First-principles data

crystal & symmetry & case & method & result \\
\hline
GaAlAs2 & P3m1 & - & HSE03 & theoretical electronic band gap 1.4 eV \\
BaSrTi2O6 & Fm-3m & -3% uniaxial strain along [001] & rigid-ion Morse (force field) & cell volume per atom 12 Å^3/atom \\